compound  system  theory  remark  result
bare CoSi2(111), ending in a Si-Co-Si trilayer  surface Co atom (bonded to 7 Si, and to I and Ti of the adsorbate; 0.4 Å below the adsorbate-free surface's top heavy atom; one of 2 alike) beside reacted TiI4 (split into I3Ti (on Co and Si) and I (on Co and Si)), coverage 0.91 per nm²  RPBE ΔSCF on r²SCAN+rVV10 geometries  its lab check passed, but had no case like this; other products may be lower  ΔBE(Co 2p3/2) vs. the substrate peak -0.13 eV
pristine Co(0001)  surface Co atom (bonded to 9 Co, and to Ta of the adsorbate; 0.2 Å below the adsorbate-free surface's top heavy atom) beside the adsorbed product of the step TaCl5 → TaCl4* + Cl*, coverage 1.19 per nm²  PBEsol ΔSCF on r²SCAN+rVV10 geometries  its lab check passed, but had no case like this; the product may have lower forms; about the mean of a spin-split line  ΔBE(Co 2p3/2) vs. the substrate peak 0.29 eV
bare β-Si3N4 (0001) surface  Co atom (bonded to 4 C and Co, and to N and Si of the surface) of intact adsorbed dicobalt hexacarbonyl tert-butylacetylene, coverage 0.67 per nm²  PBEsol ΔSCF on r²SCAN+rVV10 geometries  not checked against measurements; the surface is metastable, as it has a lower form; partly dissociated, with a bond stretched by over 18%; at best metastable, as a reacted form is lower; a bond of the surface opens; less sure for a transition metal in a compound  core-level Co 2p3/2 binding-energy shift (relative to Co bonded to 5 C and Co in gaseous CCTBA) -1.56 eV
hydroxylated (-111) face of monoclinic-phase HfO2 bearing 2.3 terminal and 2.3 bridging OH groups per square nanometer  Co atom (bonded to 5 C and Co; one of 2 alike) of intact adsorbed dicobalt hexacarbonyl tert-butylacetylene, coverage 0.76 per nm²  HSE06 ΔSCF on r²SCAN+rVV10 geometries  not checked against measurements; less sure, as electrons probably drifted into a level that the hole pulls down; less sure for a transition metal in a compound  core-level Co 2p3/2 binding-energy shift (relative to Co bonded to 5 C and Co in gaseous CCTBA) -0.25 eV